DFT results

| crystal | symmetry | system | functional | remark | result |
|---|---|---|---|---|---|
| Zr4SnC2As | P-6m2 | - | AM05 | doubtful: the average over energy may be far from the value at the Fermi level itself, and can even change the other way | DOS within ~0.2 eV of EF 0.292 states/eV per atom |
| HfTiMoCu | P4mm | using the HfTiMoPd cell parameters | hybrid DFT (HSE06) | - | DOS within ~0.2 eV of EF 0.666 states/eV per atom; Fermi velocity averaged over the Fermi surface 4.545 10⁵ m/s |
| ordered Hf0.5Zr0.5B | P4/mmm | using the HfZrC2 cell parameters | DFT (LDA) | - | DOS within ~0.2 eV of EF 0.495 states/eV per atom; Fermi velocity averaged over the Fermi surface 7.036 10⁵ m/s |
| Ti4WRu3 | I4/mmm | - | LDA+SOC | - | DOS within ~0.2 eV of EF 0.748 states/eV per atom |
| Ir2NiAg2 | R-3m | - | DFT-PBEsol | - | DOS within ~0.2 eV of EF 0.920 states/eV per atom; degree of spin polarisation around EF -12.86 %; Hill-averaged shear modulus GH 92.81 GPa; VRH-averaged elastic modulus E 243.7 GPa; C11 417.9 GPa; C12 156.6 GPa |
| SrCu3Ag2 | P6/mmm | - | vdW-DF-cx | doubtful | DOS within ~0.2 eV of EF 0.446 states/eV per atom |
| Y3RhAl3Sn2 | P-62m | - | DFT-PBEsol | - | DOS within ~0.2 eV of EF 0.266 states/eV per atom; Hill-averaged shear modulus GH 59.94 GPa; VRH-averaged elastic modulus E 146.7 GPa; C11 144.1 GPa; C12 49.19 GPa; C13 61.15 GPa |
| GeSbTe3 | R3m | uniaxial strain ∥ [1-100]: -1.6% | DFT (r2SCAN) | - | DOS within ~0.2 eV of EF 0.446 states/eV per atom |